Calculated properties

a free-standing (101) film of 8 cation layers cut from polar orthorhombic (Pca21) Hf0.5Zr0.5O2, polar axis c, Hf and Zr in alternate planes, at -3% biaxial strain, bare, faces named by its polarization as cut by r2SCAN+rVV10 (remark: not checked against measurements; the film left that phase as it relaxed, and what it became depends on the search) => spacing between cation layers 7 and 8 (counted from the polarization's positive face) 1.741 Å
free-standing (011)-oriented film of polar orthorhombic HfO₂ (Pmn21, 8 cation layers thick), indices referred to a 3.4 × 5.1 × 3.8 Å cell, clean surfaces, faces labeled by the as-cut polarization by r2SCAN+rVV10 (remark: not checked against measurements; the film left that phase as it relaxed, and what it became depends on the search; the phase may yet survive in DFT; a lower form may have been missed) => spacing between cation layers 7 and 8 (counted from the polarization's positive face) 3.157 Å
a free-standing (011) film of 12 cation layers cut from polar orthorhombic (Pca21) ZrO2, polar axis c, with 1 × (OH⁻ added on the positive face and H⁺ added on the negative face) per 38 Å² cell by r2SCAN+rVV10 (remark: not checked against measurements) => spacing between cation layers 7 and 8 (counted from the polarization's positive face) 1.785 Å, spacing between cation layers 8 and 9 (counted from the polarization's positive face) 1.810 Å, spacing between cation layers 9 and 10 (counted from the polarization's positive face) 1.767 Å, spacing between cation layers 10 and 11 (counted from the polarization's positive face) 1.875 Å, spacing between cation layers 11 and 12 (counted from the polarization's positive face) 1.622 Å